Calculated properties

Task: estimate the rev-vdW-DF2 result for the band of the bend of OH bonded to Ga (the lower in wavenumber of 2 such; one mode per cell) on amorphous InGaZnO$_{4}$ surface with 6.9 OH groups per nm² (1.2 nm² supercell) (remark: not checked against measurements; one small patch, and a learned potential made the glass).
Answer: infrared intensity per cell for polarization perpendicular to the surface 8.5 km/mol

Task: estimate the r²SCAN+rVV10 result for the band of the skeletal bend at C bonded to O and Ru (mixed with the skeletal bend at Ru bonded to six C and N; the higher in wavenumber of 2 such; one mode per cell) at the reacting site after the step Ru(chd)(CO)3 → Ru(chd)(CO)2* + CO (chd = 1,3-cyclohexadiene) on β-Si3N4(0001) with 6.0 NH2 and 6.0 NH per nm² (1.5 nm² cell) (remark: not checked against measurements; the product may have lower forms; less sure, as it couples to atoms that were held).
Answer: infrared intensity per cell for polarization perpendicular to the surface 0.0 km/mol

Q: What does DFT (PBEsol) give for the band of the Si-O stretch of OH bonded to Si (mixed with the motion of the slab's own bonds; 4 modes per cell) at the reacting site before the step O-H* + SiMe3(NC4H8) → O-SiMe2(NC4H8)* + CH4 on amorphous SiO$_{2}$ surface with 4.1 OH groups per nm² (1.5 nm² supercell) (remark: not checked against measurements; one small patch, and a learned potential made the glass; rough, from few k-points)?
A: The sum of the two in-plane components of the infrared intensity per cell is 410 km/mol.

Q: What does rev-vdW-DF2 give for the band of the antisymmetric C-H stretch of CH3 bonded to N (2 modes per cell) at the reacting site after the step NMe2* → MeN=CH2* + H* (earlier: NMe2 is adsorbed alone) on bare Mo(110) (1.1 nm² cell) (remark: not checked against measurements; the product may have lower forms)?
A: The infrared intensity per cell for polarization perpendicular to the surface is 4.0 km/mol.

Q: What does rev-vdW-DF2 give for the band of the antisymmetric Zr-O stretch of O bonded to Hf and three Zr (mixed with the Zr-O stretch of O bonded to Hf and two Zr; one mode per cell) at the reacting site after the step HfCl3* → HfCl2* + Cl* (earlier: HfCl4 dissociates at its bond to Cl) on bare (-111) surface of monoclinic ZrO$_{2}$ (1.3 nm² supercell) (remark: not checked against measurements; the product may have lower forms; less sure, as it couples to atoms that were held)?
A: The infrared intensity per cell for polarization perpendicular to the surface is 0.5 km/mol.

Task: estimate the rev-vdW-DF2 result for the band of the Ru-C stretch of CH3 bonded to Ru (one mode per cell) at the reacting site after the step Pt(MeCp)Me3 → Pt(MeCp)Me2* + Me* on O/Ru(0001) at θ = 1/4 ML, hcp hollow sites, (2×2) (1.0 nm² supercell) (remark: not checked against measurements; the product may have lower forms).
Answer: infrared intensity per cell for polarization perpendicular to the surface 0.5 km/mol

Task: estimate the r²SCAN+rVV10 result for the band of the bend of OH bonded to three La (mixed with the antisymmetric La-O stretch of OH bonded to three La; the 6th highest in wavenumber of 6 such; 6 modes per cell) on hydroxylated hexagonal La2O3(0001), with 10.0 OH per nm² (1.2 nm² cell) (remark: not checked against measurements; one of several forms of this termination).
Answer: infrared intensity per cell for polarization perpendicular to the surface 17 km/mol

Task: estimate the r²SCAN+rVV10 result for the band of the Hf-O stretch of OH bonded to Hf (one mode per cell) at the reacting site before the step O-H* + MoOCl4 → O-MoOCl3* + HCl on HfO$_{2}$(-111) (monoclinic, hydroxylated, terminal OH 2.3/nm², bridging OH 2.3/nm²) (1.3 nm² supercell) (remark: not checked against measurements; other bonds also changed, which the equation doesn't show; less sure, as it couples to atoms that were held).
Answer: infrared intensity per cell for polarization perpendicular to the surface 26 km/mol

Task: estimate the rev-vdW-DF2 result for the band of the Si-H stretch of SiH bonded to three Si (2 modes per cell) beside the reacting site before the step AsH3(g) → AsH2* + H* (at two bonded surface atoms (bare Si and bare Si)) on Si(110) covered with hydrogen except at the reacting site (1.3 nm² supercell) (remark: not checked against measurements).
Answer: infrared intensity per cell for polarization perpendicular to the surface 20 km/mol

Task: estimate the DFT (PBEsol) result for the band of the bend of OH bonded to two Al (the highest in wavenumber of 3 such; one mode per cell) at the reacting site after the step O-H* + (O)2MoF4* → (O)3MoF3* + HF (earlier: MoF6 binds at O-H and loses F as HF, then the grafted group loses F as HF to another O-H) on OH-terminated α-Al$_{2}$O$_{3}$(0001) with 15.3 bridging OH nm⁻² (1.4 nm² supercell) (remark: not checked against measurements; the product may have lower forms; rough, from few k-points).
Answer: sum of the two in-plane components of the infrared intensity per cell 51 km/mol

Task: estimate the r²SCAN+rVV10 result for the band of the Hf-N stretch of NH bonded to Al and Hf (mixed with the Hf-N stretch of NH2 bonded to Hf; one mode per cell) at the reacting site before the step N-H* + N-Hf(NH2)3* → (N)2Hf(NH2)2* + NH3 (earlier: HfCl4 binds at N-H and loses Cl as HCl, then NH3 replaces the grafted group's Cl with NH2, releasing HCl (three times)) on NH$_{2}$/H-terminated AlN(10-10) (one NH$_{2}$ on each surface Al, one H on each surface N) (0.9 nm² supercell) (remark: not checked against measurements; less sure, as it couples to atoms that were held).
Answer: infrared intensity per cell for polarization perpendicular to the surface 3.3 km/mol

Task: estimate the r²SCAN+rVV10 result for the band of the Si-O stretch of OH bonded to Si (mixed with the rock of CH3 bonded to Si; 2 modes per cell) at the reacting site after the step O-H* + SiMe3(NMe2) → O-SiMe3* + HNMe2 on 4H-SiC(0001), with one OH on each top Si atom (1.0 nm² cell) (remark: not checked against measurements; an idealized termination; the product may have lower forms).
Answer: infrared intensity per cell for polarization perpendicular to the surface 79 km/mol

Task: estimate the r²SCAN+rVV10 result for the band of the antisymmetric C-H stretch of CH2 bonded to C and Zn (mixed with the antisymmetric C-H stretch of CH3 bonded to C; one mode per cell) at the reacting site before the step ZnEt* → Zn* + Et* (earlier: ZnEt2 dissociates at its bond to Et) on pristine Ir(111) (1.0 nm² supercell) (remark: not checked against measurements; noisy force constants).
Answer: infrared intensity per cell for polarization perpendicular to the surface 0.1 km/mol

Task: estimate the r²SCAN+rVV10 result for the band of the symmetric Rh-O stretch of O bonded to three Rh (2 modes per cell) at the reacting site after the step O2 → O* + O* (O2 dissociates at its O-O bond) on pristine Rh(111) (1.0 nm² supercell) (remark: not checked against measurements; the product may have lower forms).
Answer: infrared intensity per cell for polarization perpendicular to the surface 11 km/mol

Q: What does rev-vdW-DF2 give for the band of the symmetric Hf-Cl stretch of Cl bonded to Hf (mixed with the antisymmetric In-O stretch of OH bonded to three In; one mode per cell) at the reacting site after the step O-H* + HfCl4 → O-HfCl3* + HCl on hydroxylated bixbyite In$_{2}$O$_{3}$(111) surface with 3.4 bridging OH/nm² (1.8 nm² supercell) (remark: not checked against measurements; noisy force constants; the product may have lower forms; less sure, as it couples to atoms that were held)?
A: The infrared intensity per cell for polarization perpendicular to the surface is 11 km/mol.

Task: estimate the r²SCAN+rVV10 result for the band of the bend of GeH bonded to Ge and two Si (2 modes per cell) at the reacting site before the step O-H* + MoO2Cl2 → O-MoO2Cl* + HCl on Si0.5Ge0.5(100), with OH on each dimer's Si and H on its Ge, on alternate sides of the row (1.2 nm² cell) (remark: not checked against measurements; one random arrangement of the alloy).
Answer: infrared intensity per cell for polarization perpendicular to the surface 0.7 km/mol